{"formula": "Al1 Pt2 Y1", "sg": "P63/mmc", "xc": "r2SCAN", "K0 [GPa]": 137}
{"formula": "Al2 Zn1 Zr2", "sg": "C2/m", "xc": "r2SCAN", "K0 [GPa]": 113}
{"formula": "Ce1 Ir2 Sn2", "sg": "P4/nmm", "xc": "r2SCAN", "K0 [GPa]": 135}
{"formula": "Ca1 In1 Mg1 Pt1", "sg": "Cmc21", "xc": "r2SCAN", "K0 [GPa]": 64}
{"formula": "Ca3 Ge4 Ir2", "sg": "C2/m", "xc": "r2SCAN", "K0 [GPa]": 77}
{"formula": "Ag2 Cd1 Ge1 Se2 Te2", "sg": "C2", "xc": "r²SCAN+rVV10", "K0 [GPa]": 43}
{"formula": "Ga1 Pt1 Rh1 Sc1", "sg": "I-4m2", "xc": "r2SCAN", "K0 [GPa]": 178}
{"formula": "elpasolite Cs2NaErCl6", "xc": "r²SCAN+rVV10", "K0 [GPa]": 25}